First-principles data

HfTi2N3 [P4/nmm], neutral Hf vacancy, 48-atom cell by r2SCAN -> density of states within about 0.4 eV of the Fermi energy 0.348 states/eV per atom
B2 PdIn, Mn_{In} defect, 1 in 16 by r2SCAN+rVV10 -> density of states within about 0.4 eV of the Fermi energy 0.319 states/eV per atom, spin polarisation near the Fermi level -3.38 %, net magnetic moment of the simulation cell (spin only) 4.748 μ_B, largest atomic spin magnetic moment 4.410 μ_B
Sc4Ga3Si [Pmm2, no. 25] by PBEsol -> density of states within about 0.4 eV of the Fermi energy 0.734 states/eV per atom
ordered Hf0.5Zr0.5Ge [Pmc2_1, no. 26], Pb_{Ge} defect (next to 2 Ge, 4 Hf and 3 Zr), 1 in 16 by r2SCAN -> density of states within about 0.4 eV of the Fermi energy 0.293 states/eV per atom
Zr6Al2P [P31m, no. 157], Al_{P}^{0} defect, 54-atom cell by r2SCAN+SOC -> density of states within about 0.4 eV of the Fermi energy 0.962 states/eV per atom
Bi6Sb4SeS [C2/m] by optB88-vdW -> density of states within about 0.4 eV of the Fermi energy 0.496 states/eV per atom
RhHg2 [P4/mmm, no. 123] by HSE12s -> density of states within about 0.4 eV of the Fermi energy 0.281 states/eV per atom
ScFe2SnO6 [R3] by r2SCAN (remark: doubtful) -> density of states within about 0.4 eV of the Fermi energy 0.433 states/eV per atom